DFT results

## Si₃CSn₂ (010) surface [Imm2, #44], 5.9-Å-thick slab
DFT-PBEsol results
density of states within about 0.2 eV of the Fermi level: 0.742 states/eV per atom

## HfNbS₄ [P2/m, #10], 2D form, N = 2 layers
DFT-PBE results
density of states within about 0.2 eV of the Fermi level: 0.407 states/eV per atom

## HfZrGe₂ (100) surface [Pmmn, #59], 6.0-Å-thick slab
DFT-PBE results
density of states within about 0.2 eV of the Fermi level: 0.756 states/eV per atom

## Mo2Re [Fmmm], (001) surface, 6.6 Å film
DFT-PBE results
density of states within about 0.2 eV of the Fermi level: 1.190 states/eV per atom

## WGeSi, (110)-cut slab, slab thickness of about 12 Å
DFT-PBE results
density of states within about 0.2 eV of the Fermi level: 0.628 states/eV per atom

## B20 MnSi (001) surface [P2₁3, #198], 6.7-Å-thick slab
DFT (LDA) results
density of states within about 0.2 eV of the Fermi level: 0.666 states/eV per atom
spin polarisation near the Fermi level: -34.38 %
largest spin moment on one atom: 2.765 μB

## VMo4 [Fmmm], (010) surface, 8.9 Å film
DFT-PBE results
density of states within about 0.2 eV of the Fermi level: 0.952 states/eV per atom

## Cu2Sb-type MnAlGe [P4/nmm], (100) surface, 3.8 Å film
DFT (LDA) results
density of states within about 0.2 eV of the Fermi level: 0.865 states/eV per atom
spin polarisation near the Fermi level: -52.27 %
largest spin moment on one atom: 3.348 μB

## TaWMo (010) surface [Fmm2, #42], 4.6-Å-thick slab
DFT (LDA) results
density of states within about 0.2 eV of the Fermi level: 1.146 states/eV per atom

## BeNi, (110) film, about 11 Å thick, with Zn for the outermost Be
DFT-PBEsol results
density of states within about 0.2 eV of the Fermi level: 0.308 states/eV per atom

## VSi₂, (0001)-cut slab, thickness ≈ 8 Å, Ta substituted for the outermost V
PW91 results
density of states within about 0.2 eV of the Fermi level: 0.712 states/eV per atom

## Si3CGe2 [I-4m2], (100) surface, 9.1 Å film
DFT (LDA) results
density of states within about 0.2 eV of the Fermi level: 0.255 states/eV per atom